DFT results

CaY$_{2}$VO$_{6}$ (P1) by r2SCAN+U → mean atoms-in-molecules (AIM) basin volume for Ca 11.3 Å3, mean atoms-in-molecules (AIM) basin volume for Y 12.9 Å3, mean atoms-in-molecules (AIM) basin volume for V 7.1 Å3, mean atoms-in-molecules (AIM) basin volume for O 14.3 Å3
Cu$_{2}$NiPS$_{4}$ (I-4) by DFT (r2SCAN) → mean atoms-in-molecules (AIM) basin volume for Cu 13.3 Å3, mean atoms-in-molecules (AIM) basin volume for Ni 12.8 Å3, mean atoms-in-molecules (AIM) basin volume for P 12.1 Å3, mean atoms-in-molecules (AIM) basin volume for S 21.0 Å3
CaAuZn (Pnma) by DFT (r2SCAN) → mean atoms-in-molecules (AIM) basin volume for Ca 14.0 Å3, mean atoms-in-molecules (AIM) basin volume for Au 31.1 Å3, mean atoms-in-molecules (AIM) basin volume for Zn 18.2 Å3
C$_{6}$H$_{11}$I$_{3}$N$_{2}$ (P-1) by r2SCAN+rVV10 → mean atoms-in-molecules (AIM) basin volume for C 9.6 Å3, mean atoms-in-molecules (AIM) basin volume for H 6.4 Å3, mean atoms-in-molecules (AIM) basin volume for N 11.2 Å3, mean atoms-in-molecules (AIM) basin volume for I 48.4 Å3
CmMnSbO (P4/nmm) by DFT (r2SCAN) → average Bader volume of Cm 19.1 Å3, mean atoms-in-molecules (AIM) basin volume for Mn 15.0 Å3, mean atoms-in-molecules (AIM) basin volume for Sb 34.4 Å3, mean atoms-in-molecules (AIM) basin volume for O 12.8 Å3
GaNpO$_{4}$(OH)$_{2}$ (P-1) by DFT (r2SCAN) → mean atoms-in-molecules (AIM) basin volume for Ga 7.0 Å3, mean atoms-in-molecules (AIM) basin volume for Np 13.5 Å3, mean atoms-in-molecules (AIM) basin volume for O 13.5 Å3, mean atoms-in-molecules (AIM) basin volume for H 2.2 Å3
Co$_{5}$Ni$_{2}$Rh (Pmmn) by DFT (r2SCAN) → mean atoms-in-molecules (AIM) basin volume for Co 10.6 Å3, mean atoms-in-molecules (AIM) basin volume for Ni 10.7 Å3, mean atoms-in-molecules (AIM) basin volume for Rh 14.5 Å3
VPS$_{4}$ (C2/m) by r2SCAN+rVV10 → mean atoms-in-molecules (AIM) basin volume for V 9.8 Å3, mean atoms-in-molecules (AIM) basin volume for P 10.4 Å3, mean atoms-in-molecules (AIM) basin volume for S 25.8 Å3